| Formula | Space group | Case | Theory | Remark | Result | measured |
|---|---|---|---|---|---|---|
| Y4Ni3Zn | Pm | (10-1) surface, no spin | r2SCAN | - | surface energy per unit area 1.13 J/m² | - |
| monoclinic Al4GeO8 | C2/m | - | r2SCAN | - | ρ 3.99 g/cc; decomposition energy ΔEd (compound minus competing phases) 16 meV/atom; E_coh 6.11 eV atom⁻¹ | Al4GeO8 (phase not stated): density 3.63 g/cm³ |
| monoclinic Sn8Zn7CuAg16Te8S24 (021) | Cm | - | r2SCAN+rVV10 | - | surface energy per unit area 0.58 J/m² | - |
| tetragonal Cu2SrSb2 | P4/nmm | - | r2SCAN | - | bulk modulus B0 67 GPa | - |
| tetragonal Be7ZnAg16Si8Te32 | I-4 | - | HSEsol | - | calculated band gap including spin-orbit coupling 1.50 eV; ρ 5.85 g/cc; decomposition energy ΔEd (compound minus competing phases) -3 meV/atom | - |
| orthorhombic ZnPtBa (102) | Pnma | - | r2SCAN | - | surface energy per unit area 0.59 J/m² | - |
| Mo5AlGe2 | I4/mcm | - | r2SCAN | - | G-modulus 113 GPa; Young modulus 289 GPa | - |
| Gd3Pt4Zn4 | Immm | - | r2SCAN | the magnetic order is undecided | highest magnetic moment on any atom 7.08 Bohr magnetons; magnetic polarization J 1.21 T; Fermi-level spin polarization magnitude 14 %; energy advantage of parallel spin alignment over the best alternative arrangement 2 meV per magnetic atom | - |
| tetragonal PtPd5CrTe2 (001) | I4mm | - | RPBE | - | DFT-RPBE adsorption energy E_ads of H -0.14 eV | - |
| monoclinic arsenic monoselenide | P21/c | - | HSE06 | - | calculated energy gap 1.79 eV | As4Se4 (amorphous): optical gap 2.0 eV (approximate) |
| tetragonal PbMgTh (110) | I4/mmm | - | r2SCAN | - | surface energy per unit area 0.94 J/m² | - |
| tetragonal RuCd24Hg7Te32 | P-42m | - | r2SCAN+rVV10 | - | magnetic moment per atom 0.03 Bohr magnetons per atom | - |
| Ti2SiN | P63/mmc | - | PBEsol | - | ΔEf -1.37 eV atom⁻¹ | - |
| tetragonal NiEuSi3 | I4mm | - | r2SCAN | - | bulk modulus B0 106 GPa | - |
| monoclinic Ta3LuO9 | P21/m | - | r2SCAN | - | average volume per atom 11.5 Å^3/atom | - |
| rhombohedral Nb2Hf2C3 (10-17) | R-3m | - | r2SCAN | - | work function 4.00 eV | - |
| orthorhombic GaY3O (010) | Pnma | - | r2SCAN+rVV10 | - | surface energy per unit area 1.22 J/m² | - |
| tetragonal Ba4OF6 | P42/nmc | - | TASK | - | calculated smallest vertical gap minus fundamental gap at the TASK level 0.00 eV | - |
| monoclinic V2La5O12 | C2 | - | r2SCAN+U | the magnetic order is undecided | magnetic moment per atom 0.05 Bohr magnetons per atom | - |
| orthorhombic CoFe5 (131) | Cmmm | - | r2SCAN | - | surface energy per unit area 2.60 J/m² | - |
| CuNbO3 | Cmcm | - | HSE06 with spin-orbit coupling where it matters, at 300 K | - | electron density-of-states effective mass (HSE06) 0.98 m_0 | - |
| orthorhombic RePuB2 | Pnma | - | r2SCAN | - | ρ 14.76 g/cc; decomposition energy ΔEd (compound minus competing phases) 31 meV/atom; E_coh 6.23 eV atom⁻¹; DOS(EF) 0.75 per eV per atom | - |
| hexagonal CuCaP | P63/mmc | - | r2SCAN | - | ρ 4.07 g/cc; decomposition energy ΔEd (compound minus competing phases) -131 meV/atom; E_coh 4.12 eV atom⁻¹; DOS(EF) 0.04 per eV per atom | - |
| cubic Ti2Sc2O7 | Fd-3m | - | r2SCAN+rVV10, without spin-orbit coupling, averaged at 300 K, over all directions | - | mean hole effective mass mh* 1.15 m_0 | - |
| monoclinic Ni3MgSi2 | C2/m | - | r2SCAN | - | average volume per atom 12.9 Å^3/atom | - |
| monoclinic Gd3B2O6F3 | C2/c | - | r2SCAN+U, at the ground state's structure | - | estimated energy separation from the Ce³⁺ 5d state to the conduction band minimum 0.73 eV | - |
| La5Sb4Te | Immm | (010) surface | r2SCAN | on (010), next to La | DFT-r2SCAN reaction barrier for CO2 dissociation from the adsorbed molecular precursor 1.28 eV; dissociative adsorption barrier of gas-phase CO2 (r2SCAN) 0.137 eV; CO2 dissociated-state energy with the fragments next to each other (r2SCAN meta-GGA) -0.50 eV; CO2 dissociation TS energy (r2SCAN) 0.14 eV | - |
| Al2CTe | I-42d | (110) surface | r2SCAN | - | surface energy per unit area 1.15 J/m² | - |
| triclinic Mn8Y7SiTe8O48 | P1 | - | r2SCAN+U | the magnetic order is undecided | magnetic moment per atom 0.12 Bohr magnetons per atom | - |
| B27 titanium monosilicide (211) | - | slab: large | r2SCAN | - | DFT-r2SCAN CO adsorption energy -2.026 eV | - |
| W5Si3 | I4/mcm | (100) surface | LDA | - | work function 4.60 eV | - |
| orthorhombic SnNiNd | Pnma | neutral Ni monovacancy, Ni-rich | r2SCAN | - | defect formation energy 0.90 eV | - |